Simulation summary

- CrRu2Zn (space group P4/mmm): r2SCAN density of states within about 0.4 eV of the Fermi level 0.786 states/eV per atom
- VSn4S5Se5 (space group P3m1), neutral Sn vacancy (Vac_Sn) (site 3 of 4), cell size N_atoms = 45: r2SCAN+D3(BJ) density of states within about 0.4 eV of the Fermi level 0.329 states/eV per atom, spin polarisation near the Fermi level 18.30 %, net spin moment of the cell 7.222 μB
- LuPd4 (space group I4/m): BEEF-vdW density of states within about 0.4 eV of the Fermi level 0.439 states/eV per atom
- Cr3HfTi2N6 (space group P3m1), neutral N vacancy (site 4 of 6), 48-atom cell: HSE06 density of states within about 0.4 eV of the Fermi level 0.213 states/eV per atom, spin polarisation near the Fermi level -10.02 %, net spin moment of the cell 31.78 μB, largest spin moment on one atom 2.832 μB
- TaRu2RhAl2 (space group P4mm), neutral Ta vacancy (V_Ta) (8-fold site), cell size N_atoms = 48: r2SCAN+SOC density of states within about 0.4 eV of the Fermi level 0.635 states/eV per atom
- fluorite-type PtSn2 (space group Fm-3m), Ir substituting for Pt, 1 in 8: r2SCAN (remark: doubtful) density of states within about 0.4 eV of the Fermi level 0.279 states/eV per atom
- Zr2TiMoC4 (space group C2/m), neutral C vacancy (V_C) (next to 1 Mo, 2 Ti and 3 Zr), cell size N_atoms = 32: HSE06 density of states within about 0.4 eV of the Fermi level 0.228 states/eV per atom
- MnPd5 (space group C2/m): r2SCAN (remark: not the ground state) density of states within about 0.4 eV of the Fermi level 0.976 states/eV per atom, spin polarisation near the Fermi level -8.62 %, shear modulus (Hill average) 57.32 GPa, Young's modulus (Hill average) 154.5 GPa, largest spin moment on one atom 4.323 μB, Poisson's ratio (Hill average) 0.347